First-principles data

Calculations on a (010)-oriented slab of Pt2Ti (ca. 8 Å thick, outermost platinum exchanged for silver) with PBEsol yield an average nearest-neighbor distance ⟨d_NN⟩ of 2.664 Å, a thickness between the outermost atoms of 5.999 Å and a nearest-neighbor distance between a substituted site and the rest of the film of 2.819 Å.
Calculations on a two-dimensional structure of GeRhTe3 (#148) (number of layers: 2) with HSE06+D3 yield an average nearest-neighbor distance ⟨d_NN⟩ of 2.566 Å, a thickness between the outermost atoms of 10.11 Å and a mean interlayer distance of 6.858 Å.
With r2SCAN, we obtain for the (110) surface plane of W2TaHfSi2 (#42) (t_film = 8.7 Å) an average nearest-neighbor distance ⟨d_NN⟩ of 2.570 Å, an extent of the slab's atomic coordinates along the surface normal of 6.881 Å and a smallest interatomic separation of 2.516 Å.
With r2SCAN, we obtain for the (100) surface plane of CuAuCaGe2 (#119) (t_film = 8.5 Å) an average nearest-neighbor distance ⟨d_NN⟩ of 2.578 Å, an extent of the slab's atomic coordinates along the surface normal of 7.422 Å and a smallest interatomic separation of 2.423 Å.
Calculations on the (11-20) surface plane of VMnTlCl6 (#149) (t_film = 6.3 Å) with r2SCAN yield an average nearest-neighbor distance ⟨d_NN⟩ of 2.373 Å, an extent of the slab's atomic coordinates along the surface normal of 6.206 Å and a smallest interatomic separation of 2.210 Å.
With r2SCAN, we obtain for the (101) surface plane of La2MgN2 (#139) (t_film = 10.8 Å) an average nearest-neighbor distance ⟨d_NN⟩ of 2.294 Å, an extent of the slab's atomic coordinates along the surface normal of 9.556 Å and a smallest interatomic separation of 2.198 Å.
Calculations on a (001)-oriented slab of Cr2CoTe4 (thickness ≈ 12 Å, indices referred to the ordered cell, S substituted for the outermost Te) with PBEsol yield an average nearest-neighbor distance ⟨d_NN⟩ of 2.422 Å, a thickness between the outermost atoms of 10.09 Å and a nearest-neighbor distance between a substituted site and the rest of the film of 2.137 Å.
Calculations on the (100) surface plane of CoVGe (#62) (t_film = 6.0 Å) with r2SCAN yield an average nearest-neighbor distance ⟨d_NN⟩ of 2.310 Å, an extent of the slab's atomic coordinates along the surface normal of 4.646 Å and a smallest interatomic separation of 2.276 Å.
With r2SCAN, we obtain for the (10-10) surface of ZrAu2Al (P63/mmc) (3.8 Å film) an average nearest-neighbor distance ⟨d_NN⟩ of 2.697 Å, an extent of the slab's atomic coordinates along the surface normal of 3.108 Å and a smallest interatomic separation of 2.668 Å.
With r2SCAN, we obtain for the (001) surface of Ta2Al (I41/amd) (19.4 Å film) an average nearest-neighbor distance ⟨d_NN⟩ of 2.809 Å, an extent of the slab's atomic coordinates along the surface normal of 17.37 Å and a smallest interatomic separation of 2.808 Å.
Calculations on the (101) surface of Co3Ni2Al5 (P4/mmm) (11.1 Å film) with r2SCAN yield an average nearest-neighbor distance ⟨d_NN⟩ of 2.429 Å, an extent of the slab's atomic coordinates along the surface normal of 10.42 Å and a smallest interatomic separation of 2.357 Å.
Calculations on the (010) surface plane of Ni3Pt (#12) (t_film = 5.2 Å) with PBEsol yield an average nearest-neighbor distance ⟨d_NN⟩ of 2.416 Å, an extent of the slab's atomic coordinates along the surface normal of 3.825 Å and a smallest interatomic separation of 2.391 Å.
With r2SCAN, we obtain for the (010) surface plane of CdPb2SeTe2 (#44) (t_film = 6.2 Å) an average nearest-neighbor distance ⟨d_NN⟩ of 2.882 Å, an extent of the slab's atomic coordinates along the surface normal of 4.226 Å and a smallest interatomic separation of 2.809 Å.
Calculations on the (110) surface plane of double perovskite WCaBa2O6 (#225) (t_film = 8.9 Å) with HSE06 yield an average nearest-neighbor distance ⟨d_NN⟩ of 2.113 Å, an extent of the slab's atomic coordinates along the surface normal of 8.419 Å and a smallest interatomic separation of 1.794 Å.
Calculations on a (100)-oriented slab of ZnPt5Mn2 (~8 Å thick ({110} of the parent cubic lattice), outermost Mn replaced by Fe) with PBEsol yield an average nearest-neighbor distance ⟨d_NN⟩ of 2.556 Å, a thickness between the outermost atoms of 7.246 Å and a nearest-neighbor distance between a substituted site and the rest of the film of 2.495 Å.
With r2SCAN, we obtain for the (10-10) surface plane of ZnNi2PdSc4 (#166) (t_film = 5.2 Å) an average nearest-neighbor distance ⟨d_NN⟩ of 2.581 Å, an extent of the slab's atomic coordinates along the surface normal of 4.158 Å and a smallest interatomic separation of 2.490 Å.